DFT results

| formula | symmetry | case | theory | remark | result |
|---|---|---|---|---|---|
| NiAl | Pm-3m | randomly placed Ar atoms on Al sites, 6.1 per 100 lattice sites, or 12% of the Al sites | r2SCAN on PBEsol geometries | the lattice partly rebuilt itself on relaxing; a cell changed shape, which a film might not allow | rough share of the projected density of states at the Fermi level (on Ni) 91 %; rough share of the projected density of states at the Fermi level (on Al) 8 %; rough share of the projected density of states at the Fermi level (on Ar) 1 % |
| Al | #225 | random substitution of aluminum by palladium, 2.9 defects per 100 lattice sites | r2SCAN on PBEsol geometries | - | rough share of the projected density of states at the Fermi level (on Al) 88 %; rough share of the projected density of states at the Fermi level (on Pd) 12 % |
| Ru | #194 | random substitution of ruthenium by zirconium, 6.2 defects per 100 lattice sites | r2SCAN on PBEsol geometries | - | rough share of the projected density of states at the Fermi level (on Ru) 97 %; rough share of the projected density of states at the Fermi level (on Zr) 3 % |
| Ta | #229 | random substitution of tantalum by magnesium, 3.0 defects per 100 lattice sites | r2SCAN on PBEsol geometries | - | rough share of the projected density of states at the Fermi level (on Ta) 100 %; rough share of the projected density of states at the Fermi level (on Mg) 0.0 % |
| CuAl₂ | #140 | F atoms dispersed at random in the lattice interstices, 2.9 defects per 100 lattice sites | r2SCAN on PBEsol geometries | - | rough share of the projected density of states at the Fermi level (on Cu) 55 %; rough share of the projected density of states at the Fermi level (on Al) 45 %; rough share of the projected density of states at the Fermi level (on F) 0.0 % |
| Ir | #225 | random substitution of iridium by germanium, 5.8 defects per 100 lattice sites | r2SCAN on PBEsol geometries | - | rough share of the projected density of states at the Fermi level (on Ir) 99 %; rough share of the projected density of states at the Fermi level (on Ge) 1 % |
| Rh | #225 | random substitution of rhodium by tantalum, 5.8 defects per 100 lattice sites | r2SCAN on PBEsol geometries | - | rough share of the projected density of states at the Fermi level (on Rh) 98 %; rough share of the projected density of states at the Fermi level (on Ta) 2 % |